First-principles data

When the second transition state in the aqueous oxidation of the Si-H bond of SiF3-H by H2O2 with F⁻ (3 further explicit waters, etchant at 1 mol/L, its parts already together, multistep oxidation; at this point: Si-O forms and H transfer) is calculated with B3LYP-D4/C-PCM, the length of the Si–H bond to the leaving group is 1.465 Å, the imag. freq. (abs. value) is 43 cm-1, the r(Si–O, forming) is 2.806 Å and the forming bond–leaving group bond angle is 71 degrees. When the transition state in the aqueous oxidation of the Si-H bond of SiH2(GeH3)-H (a cluster model of SiGe) by H2O2 with HCl (3 further explicit waters, etchant at 1 mol/L, its parts already together, one-step oxidation; at this point: Si-O forms, H-O forms, Si-H breaks, O-O breaks and H transfer) is calculated with B3LYP-D4/C-PCM, the length of the Si–H bond to the leaving group is 1.576 Å, the imag. freq. (abs. value) is 800 cm-1, the r(Si–O, forming) is 2.939 Å and the forming bond–leaving group bond angle is 9 degrees. We ran ωB97X-D3(BJ) on the transition state of the gas-phase ligand exchange SiH(N(CH3)2)3 + AlCl3 → SiCl(N(CH3)2)3 + AlHCl2 (singlet pathway) and found that its breaking Si–H bond length is 1.92 Å, its breaking-bond Si-H MBO is 0.26, its breaking Al–Cl bond length is 2.19 Å, its breaking-bond Al-Cl MBO is 0.81, its length of the developing silicon–chlorine bond is 2.53 Å and its Si–Cl Mayer bond order (forming bond) is 0.42. We ran B3LYP-D4/C-PCM on the first transition state in the aqueous cleavage of the Si-H bond of SiH(OH)2-H by OH⁻ (3 further explicit waters, etchant at 1 mol/L, associative path; at this point: Si-O forms) and found that its length of the Si–H bond to the leaving group is 1.480 Å, its imag. freq. (abs. value) is 161 cm-1, its r(Si–O, forming) is 2.457 Å and its forming bond–leaving group bond angle is 76 degrees. When the gas-phase SiHI2CH3 + Al(CH3)3 ligand-exchange product complex before dissociation into SiI2(CH3)2 and AlH(CH3)2 (spin-zero state) is calculated with ωB97X-D3(BJ), the silicon–hydrogen distance for the bond that the reaction cleaves is 3.30 Å, the Mayer bond index of the Si-H bond that the reaction cleaves is 0.03, the aluminum–carbon distance for the bond that the reaction cleaves is 3.90 Å, the Mayer bond index of the Al-C bond that the reaction cleaves is 0.00, the r(Si–C) for the bond made in the reaction is 1.85 Å and the silicon-carbon bond order from Mayer analysis for the bond that the reaction forms is 1.20. When the second transition state in the aqueous oxidation of the Si-H bond of Si(GeH3)3-H (a cluster model of SiGe) by H2O2 with F⁻ (3 further explicit waters, etchant at 1 mol/L, its parts already together, multistep oxidation; at this point: H-O forms, Si-H breaks, O-O breaks and H transfer) is calculated with B3LYP-D4/C-PCM, the length of the Si–H bond to the leaving group is 1.629 Å and the imag. freq. (abs. value) is 707 cm-1.